Calculated properties

Task: estimate the r2SCAN result for NaCu2S2 (I4/mmm).
Answer: enthalpy of formation -0.59 eV per atom

Task: estimate the r2SCAN result for ScAuGa (Pnma).
Answer: enthalpy of formation -0.80 eV per atom

Task: estimate the r²SCAN+rVV10 result for PdSe₄ (No. 2).
Answer: enthalpy of formation -0.09 eV per atom

Q: What does r²SCAN+rVV10 give for Na₂Ba₃C₆S₄ (No. 166)?
A: The enthalpy of formation is -1.17 eV per atom.

Task: estimate the r²SCAN+rVV10 result for CsKBe₂O₃ (No. 8).
Answer: enthalpy of formation -2.29 eV per atom

Task: estimate the r2SCAN result for Ce2U4Co9B4 (P6/mmm).
Answer: enthalpy of formation -0.21 eV per atom

Q: What does r2SCAN give for Ni₃GaSb (No. 187)?
A: The enthalpy of formation is -0.31 eV per atom.

Task: estimate the r2SCAN result for AlCrVSe4 (Pmc21).
Answer: enthalpy of formation -0.93 eV per atom